orthorhombic hafnium oxide (space group Pca2_1), H_i-Ta_Hf, charge -1, spin 1/2, about C1 symmetry, nucleus: Hf with 7 O at 2.04 to 2.25 Å, 3.4 Å from the atom with the most spin by DD-PBE0 on HSE06 geometries (remark: hardly checked against measurements for such a metal; the electron may be partly the host's own; the isotropic part lacks core polarization) → Hf-177 isotropic HFCC 20.7 MHz, axial part (A∥ − A_iso)/2 of the ¹⁷⁷Hf hyperfine tensor -0.58 MHz
N2O* → N2* + O* on Rh(111) already carrying 3.0 × 10¹⁴ PF3/cm², cell cross-section 1.01 nm^2 by harmonic transition-state theory on rev-vdW-DF2 (remark: this method missed its lab check on clean surfaces' barriers) → log10 kf(200 °C) in s⁻¹ 11.5, log10 kf(300 °C) in s⁻¹ 11.6, log10 kf(400 °C) in s⁻¹ 11.6, log10 of the reverse rate constant in s⁻¹ at 300 °C, per site at unit coverages -10.8, base-10 logarithm of the reaction probability per incident gas molecule at 300 °C, if not blocked by the layer -0.1
the gas-phase reaction CH3CH2N(CH3)CH3 → CH3CH2NCH3 + CH3 by r2SCAN+rVV10//PBE0-D3(BJ) (remark: not checked against measurements) → reaction enthalpy ΔrH at T = 298 K 287.1 kJ mol⁻¹
amorphous InZnO_x (In/Zn = 2/1), Zn atom (bonded to 4 O; 2.83 Å from the defect) at an O vacancy (charge 0; the missing O was bonded to 3 In and 1 Zn; nearest metals In at 2.0 Å, In at 2.1 Å, In at 2.5 Å, Zn at 2.8 Å and In at 3.0 Å) by r2SCAN (remark: such values missed their lab check; a learned potential made the glass; it may ionize in a larger cell) → ⁶⁷Zn NMR quadrupolar coupling parameter C_Q 22.0 MHz, asymmetry parameter of the nuclear quadrupole interaction 0.39
α-cristobalite SiO2(101) with 2.4 OSiMe3 and 2.4 OH per nm², Ti atom (bonded to 4 Br, and to O of the surface) of intact adsorbed TiBr4, coverage 0.61 per nm² by r2SCAN on r2SCAN+rVV10 geometries (remark: one of several forms of this termination; less sure, as electrons probably drifted into a level that the hole pulls down) → Ti Bader charge (core-hole state, incl. hole charge) 1.59 e, number of electrons gained by the adsorbate on core-hole formation from Bader analysis, which overestimates the charge transfer 0.26
tetragonal ordered Mg0.5Zn0.5Se (space group P-4m2), point defect W_i, alloy with an ordered atomic arrangement by DD-RSH-CAM (remark: a lower state may be missing; spin-orbit coupling matters here, and is left out; less sure for a partly filled d or f shell; a charge may not be stable; this method missed its lab check) → (0/-1) defect level above the top of the valence band 3.67 eV, (0/-1) defect level below the bottom of the conduction band 0.08 eV
SiI2CH2CHCH2* fragmentation step giving CH2CHCH2* + SiI2* on a CoSi2(110) slab with an Co/Si mixed termination by harmonic transition-state theory on optB88-vdW//rev-vdW-DF2 (remark: the same calculation in rev-vdW-DF2 missed its lab check on barriers; an adsorbate has partly split; no saddle, and the path may rise further) → log10 of the reverse rate constant in s⁻¹ at 300 °C, per site at unit coverages 8.7
HNMe2 adsorbed on fluorinated rutile GeO2(110), with 5.6 terminal F and 5.6 bridging F per nm², molecular adsorption, coverage 0.93 nm⁻² by r2SCAN+rVV10 (remark: the gap nearly closes, so it's sensitive to the cell and method) → Bader charge on the adsorbate (net, positive for electron loss) 0.43 e, vacuum level shift upon adsorption -1.70 eV, size of the Hirshfeld-partitioned spin moment on the adsorbed species 0.40 μ_B
Si on Hf's site near the interface of monoclinic HfO2(001) on amorphous SiO2, d = 5.8 Å from interface 1 into the monoclinic HfO2 layer, site with 7 O nearest neighbours by TASK (remark: one site in one model; a metastable level in HSE06; includes a wider rearrangement of the stack; involves a charge at which the stack's own anions bond to each other; its depth differs with its charge; the same calculation in HSE06 missed its lab check) → defect level (+2/+1) measured from the valence band edge of monoclinic HfO2 0.66 eV
3C-SiC(001)-2x1, H-covered except at the site, reaction Cl* + H* → HCl(g) (recombinative desorption) at the two atoms of one dimer (Si-Cl and Si-H), periodic surface cell, 1.52 nm² by rev-vdW-DF2//r2SCAN+rVV10 (remark: r2SCAN+rVV10 missed its lab check on barriers; no saddle was found) → forward reaction barrier, Ea,fwd 3.63 eV
SiO2 on Si(001) (model 3), added N atom (bonded to 1 H at 1.01 Å and 2 Si at 1.68 to 1.71 Å; 1.1 Å into the Si from the interface) at a regular Si-Si bond with added NH (charge 0; 1.2 Å into the Si from the interface) in a stack by HSE06 ΔSCF (remark: atoms' shifts narrowly missed their lab check; one small model of the interface) → N 1s BE (vs. Si VBM, calibrated to one measured peak) 396.96 eV
W(110)/w-Al0.67Sc0.33N(0001)/W(110) capacitor in short circuit, 8 cation planes thick, ordered alloy with zigzag chains of the rarer cation, bcc W strained to fit the film, abrupt single-domain model, with 1 N added for each outermost cation at its top interface, polarized away from the top interface by LDA on r2SCAN+rVV10 geometries (remark: not checked against measurements; an electrode reconstructed) → top-contact Schottky barrier for electrons minus that of the stoichiometric contact 1.24 eV
gaseous InOBr, name: bromooxoindium by binary-encounter-Bethe (BEB) theory on G0W0 levels//ωB97X-D3(BJ) (remark: this method missed its lab check) → peak electron-impact total ionization cross section (TICS) 10.1 Å²
clean (111)A surface of GaAs with 2×2 reconstruction, reaction H2S(g) → SH* + H* (dissociative adsorption; SH goes to the Ga atom and H to the As atom) at two bonded surface atoms (bare Ga and bare As), periodic surface cell, 1.66 nm² by RPBE//r2SCAN+rVV10 (remark: r2SCAN+rVV10 missed its lab check on barriers) → Ea from the adsorbed state 0.71 eV, apparent barrier referenced to separated reactants 0.70 eV, reverse reaction barrier 0.84 eV
amorphous GaZnO_x (Ga/Zn = 5/1), Ga atom (bonded to 4 O at 1.81 to 1.88 Å) (the highest in coupling of 4 such), quenched structure 6, no defects by r2SCAN with semicore states (remark: such values missed their lab check; a learned potential made the glass) → C_Q(⁷¹Ga) 27.0 MHz
the reaction CH3CH* → CH3C* + H* on Al/Cu-terminated η2-CuAl(001) (axes b < c < a) by optB88-vdW//rev-vdW-DF2 (remark: the same calculation in rev-vdW-DF2 missed its lab check) → activation energy from the adsorbed reactant 1.76 eV
gaseous Pt(CO)2(PMe3)⁻, doublet, anion of: dicarbonyl(trimethylphosphine)platinum by ωB97X-D3(BJ) → Hirshfeld charge q(Pt) -0.13 e, Hirshfeld group charge per coordinated carbonyl -0.39 e, Hirshfeld charge on the PMe3 ligand -0.09 e, Hirshfeld Nα − Nβ for the Pt atom 0.21, Hirshfeld spin per CO 0.32, Hirshfeld spin population on the PMe3 ligand 0.16
C substituting for Si at the coincidence interface of C54 TiSi2(001) with Ta-terminated WC-type TaN(0001), interfacial area of 1.38 nm² per solute, 7:19 surface-cell matching, rotated 4.2°, strains of -1.2% and -1.8% applied to TaN, a the shortest and c the longest lattice axis by RPBE (remark: the same calculation in r2SCAN missed its lab check; an idealized interface, with no sites tried inside the TaN; a lower, rearranged form on a fracture surface isn't counted; may depend strongly on the coverage; the conductor would break within itself first) → effect of solute on work of separation, per solute atom, Rice-Wang (positive = cohesion-enhancing, negative = embrittling), TaN-side fracture surface carrying the solute -0.83 eV
CH2NH2(ads) → CH2(ads) + NH2(ads) on Mo5Si3(110) with Si termination by harmonic transition-state theory on RPBE//rev-vdW-DF2 → log10 kf(200 °C) in s⁻¹ 1.3, log10 kf(300 °C) in s⁻¹ 3.3, log10 kf(400 °C) in s⁻¹ 4.8, log10 of the reverse rate constant in s⁻¹ at 300 °C, per site at unit coverages -5.8
interstitial Mg in amorphous Si4O5N2, charge: 0, configurational average over supercells by HSE06 on r2SCAN geometries (remark: not checked against measurements; a learned potential made the glass; a lower path may be missing) → migration energy barrier to a distance of 10 Å, referenced to the lowest site 2.61 eV
gas-phase dissociative ionization e⁻ + SnMe3(OSiH3) → SnMe2(OSiH3)⁺ + CH3 + 2 e⁻ by CCSD(T)//ωB97X-D3(BJ) (remark: not checked against measurements) → thermodynamic threshold (T = 0 K) 9.70 eV
O vacancy near the interface of orthorhombic Hf0.5Zr0.5O2(100) on amorphous Al2O3, 5.1 Å into the amorphous Al2O3 from interface 1, total charge +1, reaction: H in the O vacancy → the vacancy + H on a nearby anion by r2SCAN + harmonic transition-state theory (remark: one path at one site in one model; an end point may not be fully relaxed; only H's modes are counted; no tunnelling; not checked against measurements) → forward H/D kinetic isotope effect at 125 °C 1.6, forward H/D kinetic isotope effect at 400 °C 1.5, hydrogen-to-deuterium isotope effect on the backward reaction rate at 125 °C 4.1, hydrogen-to-deuterium isotope effect on the backward reaction rate at 400 °C 2.5
initially bare ZrN(100), after adsorbing 14.3 S per nm², 0.84 nm² cell by r2SCAN+rVV10 (remark: a rebuilt layer, which a real surface needn't reach; from a provisional projection; its electronic state is in doubt; the slab may be too thin) → ⟨ICOHP⟩ of intact Zr–N back bonds, before modification, surface Zr sites taking up 1 added S -3.18 eV, mean ICOHP per intact Zr–N back bond in the modified surface, surface Zr carrying 1 added S -3.98 eV
bare Si0.5Ge0.5(100) in the p(2×2) buckled-dimer reconstruction, Si atom (bonded to 3 C and N) of intact adsorbed SiMe3(NMe2), θ = 0.82 nm⁻² by r2SCAN on r2SCAN+rVV10 geometries (remark: one random arrangement of the alloy) → initial-state Bader charge of Si (no core hole) 2.83 e, Si Bader charge (core-hole state, incl. hole charge) 1.96 e, number of electrons gained by the adsorbate on core-hole formation from Bader analysis, which overestimates the charge transfer 0.16